Calculated properties

Within optB88-vdW//rev-vdW-DF2, the reaction MoCp(CO)2(NO)* → MoCp(CO)(NO)* + CO* on Mo(110) (remark: this method puts whole depositions too far uphill) is found to have a reaction energy at infinite separation of the adsorbed species of -0.08 eV.
Within optB88-vdW//rev-vdW-DF2, the reaction Ru(cymene)(chd)* + O* → Ru(cyclo[C(CH(CH2)(CH3))CHCHC(CH3)CHCH])(chd)* + OH* on Ru(10-15) (chd: 1,3-cyclohexadiene, cymene: p-cymene) (remark: this method puts whole depositions too far uphill) is found to have a reaction energy at infinite separation of the adsorbed species of 0.54 eV.